Q: What does r2SCAN+rVV10 give for the band of the O-H stretch of OH bonded to Si (one mode per cell) at the reacting site after the step O-HfBr3* + NH3 → O-HfBr2(NH2)* + HBr (earlier: HfBr4 binds at O-H and loses Br as HBr) on α-cristobalite SiO2(101) with 4.9 single silanols per nm² (1.6 nm² cell) (remark: the product may have lower forms)?
A: The mean length of the stretching bonds is 0.961 Å and the Cartesian force constant between the bond's two atoms (along the bond) is 50.1 eV/Å².